DFT results

We ran PET-OMat-S (machine-learned potential) on Hf2Au3 [P4/nmm] and found that its G_VRH is 57.27 GPa, its aggregate Young's modulus Y (VRH) is 152.1 GPa, its C11 is 184.4 GPa, its C12 is 141.5 GPa, its C13 is 108.6 GPa and its C33 is 237.9 GPa.

When ordered Ge₀.₇₅Si₀.₂₅ [P3m1, #156] is calculated with HISS, the calculated largest gap near EF is 0.928 eV and the calculated HOMO-LUMO energy gap ΔEHL is 0.928 eV.

When InAl₂As₃ [Cc, #9] is calculated with HSE03, the electron band mass is 0.10 m_0.

When the (010) facet of BaCF [C2/m, #12] (t_film = 4.3 Å) is calculated with HISS, the calculated lowest direct bandgap is 4.782 eV.

When Hf₃CuGa₃ [C2/m, #12] is calculated with r2SCAN meta-GGA, the mean density of states in a window of roughly ±0.4 eV centred on EF is 0.525 states/eV per atom.

We ran r2SCAN meta-GGA on InZr₅N₄ [C2/m, #12] and found that its formation enthalpy is -1.05 eV atom⁻¹.

When FeNb2Te5S [Cm] is calculated with rVV10, the mean separation ⟨d⟩ between sulfur and its 3 closest neighbors is 2.573 Å and the mean separation ⟨d⟩ between tellurium and its 3 closest neighbors is 2.809 Å.

We ran GGA-PBEsol on Ge₄Sn₂SeTe₅ [Cm, #8] (remark: doubtful: the cells may differ in a second way, such as a distortion that only some of them made, so their differences needn't come from the stated change) and found that its lattice parameter along the a axis is 7.322 Å and its b-axis lattice constant is 4.208 Å.

When the V_Mg⁰ defect in MgRh₂Si [Fm3̄m, #225] (32-atom cell, μi = μi(pure element)) is calculated with AM05 (remark: doubtful: it includes the strain energy of another functional's geometry), the formation energy E_f is 1.02 eV.

We ran N12 on InAlSbAs [P3m1] (remark: doubtful: it includes the strain energy of another functional's geometry) and found that its formation enthalpy is -0.10 eV atom⁻¹.

When Cs₂TlAs [Amm2, #38] is calculated with HSE06 hybrid DFT, the calculated Eg is 0.69 eV.

We ran r²SCAN+SOC on the (11-20) surface of BaPdP [P63/mmc] (6.2 Å film) and found that its E_vac − EF is 2.87 eV.

We ran MS0 on the (001) facet of TaAsTe [Immm, #71] (t_film = 6.4 Å) and found that its calculated Eg is 0.00 eV.

When the As_S defect (site 1 of 4) in ordered MoSSe₀.₇₅Te₀.₂₅ [P1, #1] (substituted fraction x = 1/8) is calculated with r²SCAN+D3(BJ), the ΔE_sub is 1.67 eV.

We ran r2SCAN meta-GGA on the (010) surface of Sr4Cu2Al3 [C2/m] (4.0 Å film) and found that its mean density of states in a window of roughly ±0.2 eV centred on EF is 0.778 states/eV per atom.

We ran WC on Ba2SrCa [P4mm] and found that its volume is 48.9 Å³ per atom.